{"compound": "gas-phase dissociative ionization e⁻ + ZrCp(OH)2 → ZrCp(OH)⁺ + OH + 2 e⁻", "method": "B2GP-PLYP-D3(BJ)//ωB97X-D3(BJ)", "remark": "not checked against measurements", "thermochemical threshold energy at 0 K [eV]": 11.26}
{"compound": "N on S's site in free-standing monolayer 1T-ZrS2", "method": "rev-vdW-DF2", "remark": "depends on the cell's size; not checked against measurements", "formation energy when neutral (from N2 gas and α-S) [eV]": 1.43}
{"compound": "clean ruthenium (0001) surface", "system": "reaction [C3H7O]* + Hf(NMe2)4 → NMe2* + [C3H7O]Hf(NMe2)3 (Hf(NMe2)4 = tetrakis(dimethylamido)hafnium) at a full inhibitor layer of isopropanol (bound by iPrOH → C3H7O* + ½ H2; 3.8 per nm²), less one molecule per cell,, surface cell area 1.57 nm²", "method": "optB88-vdW//r2SCAN+rVV10", "remark": "not checked against measurements", "reaction energy (from the separated reactants to the adsorbed products) [eV]": -0.49, "reaction energy (from the separated reactants to the separated products) [eV]": 0.04}
{"compound": "the reaction (Cp)* + O* → cyclo[CCHCHCHCH]* + OH* on Mo(111)", "method": "harmonic transition-state theory on RPBE//rev-vdW-DF2", "remark": "the barrier may be far too high, as the path may not begin at the reactant's lowest pose", "log10 of the forward rate constant in s⁻¹ (200 °C, per site at unit coverages)": 2.0, "log10 of the forward rate constant in s⁻¹ (300 °C, per site at unit coverages)": 3.9, "log10 of the forward rate constant in s⁻¹ (400 °C, per site at unit coverages)": 5.2, "log10 of the backward rate constant in s⁻¹ (300 °C, per site at unit coverages)": 7.8}
{"compound": "non-crystalline InGaZnO4", "system": "O atom (bonded to 1 In, 1 Ga and 1 Zn at 1.81 to 2.10 Å), non-defective cell, melt-quench realization 3", "method": "r²SCAN", "remark": "such values missed their lab check; a learned potential made the glass", "quadrupole coupling C_Q of ¹⁷O [MHz]": 4.97, "field-gradient asymmetry η": 0.76}
{"compound": "amorphous SiO2 surface with 4.1 OH groups per nm²", "system": "band of the C-C stretch of CH bonded to two C and Hf (mixed with the skeletal bend at Hf bonded to five C, N and two O; the lower in wavenumber of 2 such; one mode per cell) at the reacting site after the step O-H* + O-Hf(C5H5)(NMe2)2* → (O)2Hf(C5H5)(NMe2)* + HNMe2 (earlier: HfCp(NMe2)3 binds at O-H and loses NMe2 as HNMe2), 1.5 nm² surface cell", "method": "GGA-PBEsol", "remark": "one small patch, and a learned potential made the glass; the product may have lower forms", "mean length of the stretching bonds [Å]": 1.420}
{"compound": "surface-bound SiBr3Cl on silicon-terminated Mo3Si(110)", "method": "rev-vdW-DF2", "remark": "this method missed its lab check on binding energies", "harmonic free energy of adsorption at 10 Pa (200 °C) [eV]": 0.67, "harmonic free energy of adsorption at 10 Pa (300 °C) [eV]": 0.93, "harmonic free energy of adsorption at 10 Pa (400 °C) [eV]": 1.18}
{"compound": "rutile TiO2", "space_group": "P42/mnm", "system": "Fe on Ti's site, charge +1, spin 3/2, about C2v symmetry, nucleus: Ti with 6 O at 1.92 to 2.02 Å, 2.94 Å from the atom with the most spin, mean of 2 alike", "method": "PBEsol on HSE06 geometries", "remark": "not checked against measurements; this charge is never the stable one; the ground state is unsure", "quadrupole coupling eQVzz/h of ⁴⁷Ti [MHz]": -16.6}
{"compound": "amorphous Ga-Zn mixed oxide with a molar Ga-to-Zn ratio of 1:1", "system": "Zn atom (neighbours O at 1.94 and 2.05 Å; H at 1.63 Å; nearest metal Ga at 2.54 Å; 1.63 Å from the defect) at an O vacancy holding one H (charge 0; as H on metal; the missing O was bonded to 1 Ga and 3 Zn; nearest metals Zn at 1.7 Å, Zn at 2.0 Å, Ga at 2.2 Å, Zn at 2.7 Å and Ga at 3.3 Å)", "method": "r²SCAN", "remark": "a learned potential made the glass; this form is never the stable one in HSE06", "net s spin on the atom (in its PAW sphere) [electrons]": 0.034, "net p spin on the atom (in its PAW sphere) [electrons]": 0.062, "net d spin on the atom (in its PAW sphere) [electrons]": 0.013}
{"compound": "Ir(111)-(2×2) with 0.25 ML of O in fcc sites", "system": "C atom (bonded to 3 H and C; 1.8 Å above the adsorbate-free surface's top heavy atom) of intact adsorbed C2H6, adsorbed at an areal density of 0.98/nm²", "method": "r2SCAN on r2SCAN+rVV10 geometries", "Bader charge of C (ground state) [e]": -0.03, "Bader charge of C (with the core hole, counting its charge) [e]": -1.09, "adsorbate's gain of Bader electrons with the core hole (which overstates the charge transfer)": 0.31}
{"compound": "bare Ru(0001) versus amorphous SiO2 with 4.1 OH per nm²", "system": "initial uptake of tricarbonyl(trimethylenemethane)ruthenium after the inhibitor thiophene (100 Pa; a layer with a one-molecule gap in each cell wherever it stays), precursor at 10 Pa", "method": "transition-state theory on r2SCAN+rVV10 (no better than guessing on published processes)", "remark": "this method missed its lab check on sticking probabilities; first steps on ideal surfaces, not a film's selectivity; one patch of a glass that a learned potential made; the reference surface relaxed to a lower form; the slab has a lower form; this approach missed its lab check on selectivity; uptake on Ru(0001) is rough", "log10 of the uptake rate on Ru(0001) over that on SiO2 (150 °C)": 7.6}
{"compound": "silver incorporated at one Si lattice site 1.5 Å beneath the CoSi2(111) surface (Si-terminated)", "system": "relaxed Ag position: off-site", "method": "RPBE on rescaled rev-vdW-DF2 geometries", "remark": "the same calculation in rev-vdW-DF2 missed its lab check on pure metals; the thin clean slab is slightly more stable with its upper planes slid", "substitution energy (Ag taken from solid Ag, Si returned to solid Si) [eV]": 1.28, "segregation energy (from the like site 6.1 Å deep, negative if this site is favored) [eV]": -0.92}
{"compound": "Ni3P", "space_group": "I-4", "system": "r2SCAN structure", "method": "HSE", "mean Fermi velocity [×10⁵ m/s]": 3.60}
{"compound": "prereaction complex for the Si(OSiH3)3(OSiCl2(CH2CH2CH3)) + CH3Cl channel of the gas-phase SiCl3(CH2CH2CH3) + Si(OCH3)(OSiH3)3 reaction", "system": "singlet; second reactant: a molecular model of a methoxy group; surface modeled: silica", "method": "ωB97X-D3(BJ)", "entropy at 298 K and 1 bar relative to the separated reactants [J/(mol K)]": -191.5, "total Hirshfeld charge on the first reactant's atoms [e]": 0.06}
{"compound": "amorphous Ga2O3", "system": "13 O atoms (those within 4 Å of the defect) at an O vacancy (charge +2; the missing O was bonded to 2 Ga; nearest metals Ga at 2.4 Å, Ga at 2.7 Å, Ga at 3.0 Å, Ga at 3.3 Å and Ga at 3.5 Å)", "method": "r²SCAN", "remark": "not checked against measurements; a learned potential made the glass; without the cell's charged background, about 0.2 eV higher per unit of positive charge", "mean initial-state O 1s binding-energy shift (relative to the same atoms without the defect) [eV]": 0.27}
{"compound": "wurtzite gallium mononitride", "system": "missing N atom paired with Ga-site B, charge-state-specific ground-state geometry", "method": "HSE", "remark": "not checked against measurements", "relaxation volume (charge +3, Fermi level at the valence band top) [Å³]": 0.9, "relaxation volume (charge +3, Fermi level at the conduction band bottom) [Å³]": 19.2, "slope of the formation energy with tensile biaxial strain in the (001) plane (charge +3, Fermi level at the valence band top) [meV/%]": -140, "slope of the formation energy with tensile strain under uniaxial stress along [100] (charge +3, Fermi level at the valence band top, minimum over orientations) [meV/%]": -78, "slope of the formation energy with tensile strain under uniaxial stress along [100] (charge +3, Fermi level at the valence band top, maximum over orientations) [meV/%]": 12}